gaseous SbCl2(OMe), name: dichloro(methoxo)antimony | ωB97M-V//ωB97X-D3(BJ) | chlorine 3p content of the orbital vacated by vertical electron removal: 44 % | antimony 5p content of the orbital vacated by vertical electron removal: 25 % | antimony 5s content of the orbital vacated by vertical electron removal: 18 % | oxygen 2p content of the orbital vacated by vertical electron removal: 7 % | RMS radius of the vertically ionized orbital: 2.1 angstrom
gaseous GeH2Cl2, name: dichlorogermane | ωB97M-V//ωB97X-D3(BJ) | chlorine 3p content of the orbital vacated by vertical electron removal: 70 % | hydrogen 1s content of the orbital vacated by vertical electron removal: 25 % | RMS radius of the vertically ionized orbital: 2.1 angstrom